Computed values

ZrCuSn2 (P4/nmm); DFT-r2SCAN; calculated density: 8.11 g cm⁻³; energy relative to the most stable decomposition products: -4 meV per atom; cohesion energy: 4.36 eV atom⁻¹; Fermi-level density of states: 0.48 per eV per atom
GaSbO3 (P21/c); Boltzmann equation in r2SCAN; off-diagonal share of the lattice thermal conductivity at 300 K from r2SCAN Boltzmann transport: 10.89 %; lattice thermal conductivity anisotropy ratio κ_max/κ_min at 300 K (BTE, r2SCAN): 1.51; smallest principal value of the lattice thermal conductivity tensor at 300 K from the Boltzmann transport equation with r²SCAN: 3.47 W m-1 K-1; mean relative phonon linewidth at 300 K (BTE, r2SCAN): 2.45 %; r²SCAN-calculated mean κ_ph at 300 K: 4.53 W m-1 K-1
Ni2Ir (Cmcm); r2SCAN, at 300 K with vibrations; phonon-corrected volume V at 300 K from the r2SCAN meta-GGA: 12.03 Å3/atom
InGa2AlO6 (Pna2_1); an independent-particle absorption spectrum (r2SCAN, shifted to HSE06's gap); calculated absorption onset offset E_onset − E_g: 0.11 eV; refractive-index anisotropy at 589 nm: 0.008; index of refraction at 589 nm: 1.88
Ho2Pd6Be (Fm-3m); DFT-r2SCAN; calculated density: 11.20 g cm⁻³; energy relative to the most stable decomposition products: -69 meV per atom; Fermi-level density of states: 0.29 per eV per atom
Zr2CoNi (Amm2); DFT-r2SCAN; calculated density: 7.60 g cm⁻³; energy relative to the most stable decomposition products: 47 meV per atom; cohesion energy: 5.53 eV atom⁻¹; Fermi-level density of states: 0.80 per eV per atom
(111) Co3ZnN surface (Pm-3m); DFT-r2SCAN; work function φ: 5.24 eV
Cu2CdO4 (I4_1/a); DFT-r2SCAN; E_form: -0.87 eV atom⁻¹
InZr4N3 (P63/mmc), start: r²SCAN; G0W0@r2SCAN; hot-electron lifetime at 2 eV (G0W0): 7.8 fs; single-shot GW inelastic MFP of excited electrons at 2 eV: 3.5 nm; G0W0 quasiparticle lifetime of holes 2 eV below the Fermi level: 6.9 fs; hole IMFP at 2 eV (G0W0): 2.7 nm; single-shot GW inelastic MFP of excited electrons at 5 eV: 0.5 nm
LaNbSi3 (I4mm); isotropic Eliashberg theory in r2SCAN; r2SCAN superconducting transition temperature from isotropic Eliashberg theory: 10.7 K
AgIn2PSe2 (I-4m2); TASK; calculated energy band gap: 1.05 eV
Ba4InTaO8 (Cmmm); DFT-HSE06; E_form: -2.75 eV atom⁻¹